compound, symmetry, system, theory, remark, result
bcc Fe, -, "Ta_Fe, with 12.5% tantalum", r²SCAN, -, density of states within about 0.4 eV of the Fermi level 0.560 states/eV per atom; spin polarisation near the Fermi level -28.08 %; net spin moment of the cell 14.97 μB; largest spin moment on one atom 2.675 μB
magnesium nickel phosphide (MgNi4P2), P42/mnm, "neutral Vac_Ni, 28-atom simulation cell", HISS, -, density of states within about 0.4 eV of the Fermi level 0.355 states/eV per atom
CoPt3, Pm-3m, "Ti substituting for Co, 25% Ti", HISS, -, density of states within about 0.4 eV of the Fermi level 0.399 states/eV per atom; spin polarisation near the Fermi level 0.32 %; net spin moment of the cell 11.36 μB; largest spin moment on one atom 2.579 μB
Mn-Fe-Rh-Al compound MnFeRh4Al2, P4/mmm, -, r2SCAN+rVV10, -, density of states within about 0.4 eV of the Fermi level 0.185 states/eV per atom; spin polarisation near the Fermi level 53.20 %; largest spin moment on one atom 3.907 μB
VWGeSi3, Amm2, -, LDA, -, density of states within about 0.4 eV of the Fermi level 0.335 states/eV per atom
Ca-Pt-Ga compound CaPtGa, P-6m2, "neutral Ga_Ca, 36-atom simulation cell", r²SCAN, -, density of states within about 0.4 eV of the Fermi level 0.505 states/eV per atom
ordered SrMg2Sn0.5Ge1.5, C222, "Ca_Sr, sublattice concentration 1/6", HISS, doubtful, density of states within about 0.4 eV of the Fermi level 0.136 states/eV per atom
aluminum hafnium zirconium carbide (Al4HfZr2C6), R-3m, -, HSEsol, doubtful, density of states within about 0.4 eV of the Fermi level 0.097 states/eV per atom